Calculated properties

With r2SCAN, we obtain for Cd substituting for Zn (site 2 of 2) in BeZn3O4 (Pmn21) (1 in 12) a lattice constant a of 6.192 Å, a lattice parameter b of 5.399 Å, a c of 5.046 Å, an average of the 4 shortest interatomic distances from the doping site of 2.154 Å and a relative change in volume per atom of 2.097 %.

Calculations on Ta2LaN4 (Cmcm, orthorhombic) with optPBE-vdW yield a DOS near E_F (about ±0.4 eV) of 0.177 states/eV per atom.

With PBEsol, we obtain for Ni9Pt2Mn (P-3m1, trigonal) a stiffness matrix element C13 of 125.2 GPa, a stiffness matrix element C33 of 401.4 GPa, a stiffness matrix element C44 of 84.56 GPa, a largest local spin magnetic moment μ_spin of 3.380 Bohr magnetons, a ν (Hill average) of 0.304 and a longitudinal wave speed c_L in a polycrystal of 5.485 km/s.

Calculations on Hf2PSeS (P1) with r2SCAN+D3(BJ) yield a DOS near E_F (about ±0.4 eV) of 0.272 states/eV per atom and a Hf2PSe2–Hf2PS2 mixing energy (R-3m endmembers as reference) of 0.722 meV/atom.

With rev-vdW-DF2, we obtain for Hf2CSb(11-20) surface (R-3m, rhombohedral) (t_film = 8.5 Å) a DOS near E_F (about ±0.2 eV) of 0.495 states/eV per atom.

Calculations on a (110) film of MgScZr2 (about 9 Å thick, with Cd for the outermost Mg) with HISS+SOC yield a DOS near E_F (about ±0.2 eV) of 0.949 states/eV per atom.

Calculations on substitutional Zn on the In site (4-fold site) in In3O4 (I41/amd, tetragonal) (1 of 12 replaced) with LDA yield a substitutional energy of -0.69 eV.

Calculations on TiTa2HfO8 (Cm, monoclinic) with BEEF-vdW yield a DOS near E_F (about ±0.4 eV) of 0.272 states/eV per atom.

Calculations on IrFe5(1 0 0) surface (Cmmm, orthorhombic) (t_film = 6.1 Å) with r2SCAN yield a computed electronic band gap of 0.00 eV.

With rVV10, we obtain for Sb2STe2 (Pm) an atomic volume of 31.5 A^3/atom.

Calculations on MoTi5Se8 (P-1, triclinic) (near configuration) with GFN1-xTB (tight binding) yield a DOS near E_F (about ±0.4 eV) of 2.383 states/eV per atom.

With rev-vdW-DF2, we obtain for GeBiSbTe4 (C2/m, monoclinic) an enthalpy of formation of -0.15 eV atom⁻¹.

Calculations on AlPd2Sr (R-3m, rhombohedral) with optB88-vdW (remark: doubtful: it includes the strain energy of another functional's geometry) yield an enthalpy of formation of -0.75 eV atom⁻¹.

With HSE06, we obtain for substitutional Bi on the Mg site in HgCd2MgS4 (Pm, monoclinic) (1 of 4 replaced) a computed largest E_g near the Fermi energy of 1.959 eV and a computed energy gap between occupied and unoccupied states of 0.000 eV.

With HSE06, we obtain for AuMoTi2(1 1 0) surface (Fm-3m, cubic) (t_film = 8.9 Å) a work function φ of 4.58 eV.

Calculations on the neutral Hg vacancy (site 2 of 2) in Zn3HgS4 (R3m, rhombohedral) (48-site supercell, all Δμ = 0 relative to the elemental phases) with LDA (remark: doubtful: it includes the strain energy of another functional's geometry) yield a formation enthalpy of 2.35 eV.